Computed values

Q: What does r²SCAN give for the As–Zn complex (As_{Si}–Zn_{Si}) in c-Si (μ_tot(q = 0) = 1 μB, μ_tot(q = -1) = 0 μB) (remark: less sure for a partly filled level; depends on the cell's size; from an extrapolated curve; such barriers missed their lab check, and real ones can be far lower)?
A: The classical barrier to electron trapping by the defect in charge state 0, from configuration-coordinate curves is 0.84 eV and the classical thermal barrier for hole capture from the 1D configuration-coordinate model, starting charge state -1 is 0.27 eV.

Q: What does HSE06 give for O incorporated on the As sublattice in tetragonal Al₂SbAs (P-4m2) (ordered alloy, chemical potentials referenced to the elemental phases) (remark: not checked against measurements)?
A: The defect formation enthalpy with the Fermi energy at midgap is -0.97 eV, the energetically most favorable charge state, Fermi level halfway between VBM and CBM is 1 e, the formation energy (charge +1, Fermi level at VBM) is -1.64 eV and the formation energy (charge -1, Fermi level at VBM) is -0.14 eV.

Q: What does r2SCAN+rVV10 give for the band of the C-H stretch of CH bonded to two C and W (mixed with the C-H stretch of CH bonded to two C and two W; the 3rd highest in wavenumber of 3 such; one mode per cell) at the reacting site after the step aniline → NHPh* + H* (aniline dissociates at a bond to H) on bare W(110) (1.1 nm² cell) (remark: such values missed their lab check in r2SCAN+rVV10; the product may have lower forms)?
A: The harmonic frequency is 3042 cm⁻¹, the ν_anh (Morse estimate) is 2908 cm⁻¹ and the harmonic frequency of the deuterated isotopologue (D replacing H) is 2242 cm⁻¹.

Task: estimate the LAK on r2SCAN geometries result for an O atom (bonded to 1 In and 2 Ga; 3.21 Å from the defect) at interstitial H (charge -1; as a hydroxyl; nearest metals Ga at 2.4 Å, In at 2.5 Å, In at 2.6 Å, Ga at 2.6 Å and Ga at 2.8 Å) in amorphous In-Ga oxide (In:Ga = 1:1) (remark: such values missed their lab check; a learned potential made the glass; it may ionize in a larger cell; metals trap two of the electrons, and in HSE06 such forms are almost never as stable as charge +1; includes a lasting rearrangement of the glass).
Answer: electric quadrupole coupling constant C_Q of the O-17 nucleus 4.97 MHz

Task: estimate the rev-vdW-DF2//r2SCAN+rVV10 result for the reaction Al* + F* + CH3SH(g) → Al(SCH3)* + HF(g) at a top Al atom (originally bonded to 3 O and 3 F) on fluorinated α-Al₂O₃(0001) with 15.3 F/nm² (surface area of 1.37 nm² per cell) (remark: not checked against measurements).
Answer: ΔE of ligand uptake 1.57 eV

Q: What does r2SCAN+rVV10//rev-vdW-DF2 give for the CH₃O-covered Al/Cu-terminated θ-CuAl₂(101) surface (in-plane cell area 1.41 nm²) (remark: not checked against measurements; the surface itself rearranges)?
A: The E_f/adsorbate (mean) at 4.3 per nm², gas references CH₄, H₂O and H₂ is -0.25 eV, the E_f/adsorbate (mean) at 5.7 per nm², gas references CH₄, H₂O and H₂ is -0.17 eV and the E_f/adsorbate (mean) at 8.5 per nm², gas references CH₄, H₂O and H₂ is -0.06 eV.

Q: What does PBE0-D3(BJ)/SMD//B3LYP-D4 give for breaking of the Si–O bond in the SiO₂ model compound Si(OH)₂F-OSiH₃ by HF combined with H₃PO₄ under aqueous conditions (3 more waters included explicitly, 1 mol dm⁻³ etchant with its components already associated, proceeds associatively) (remark: this method missed its lab check)?
A: The ΔGPC relative to isolated reactants (T = 25 °C) is 13.3 kJ mol⁻¹.

Q: What does DD-r2SCAN give for Mg on Hf's site next to Sc on Hf's site in HfO2 (Pca21) (in its lowest form at each charge) (remark: not checked against measurements)?
A: The P_min (q = -1, EF at VBM), lowest principal value of the elastic dipole tensor Pij (P > 0 for expansion) is -5.7 eV, the intermediate principal value of the elastic dipole tensor (positive = expansive) for charge state -1, Fermi level at the VBM is 6.1 eV and the elastic dipole tensor, max. principal value (q = -1, EF at VBM, > 0 for expansion) is 10.5 eV.